DFT results

| Compound | Space group | System | Method | Remark | Result |
|---|---|---|---|---|---|
| SrGa2Se4 | Cccm | - | r²SCAN | - | heat of formation -1.24 eV/atom |
| tetragonal SmAu2Zn9 | I41/amd, no. 141 | - | r²SCAN | 4f levels left out | theoretical bandgap energy 0.00 eV |
| rhombohedral Sc5Ti3N8 | R-3m, no. 166 | neutral V_N defect, N-rich | r²SCAN | - | formation energy E_f 3.69 eV |
| sinoite (Si2ON2) | - | Ge_Si defect | r2SCAN, against HSE06's band edges | - | donor CTL below the CB minimum 6.25 eV; acceptor ionisation energy (EA − EV) 5.27 eV; ionization energy of the deepest defect level, measured from the nearer band edge 1.33 eV |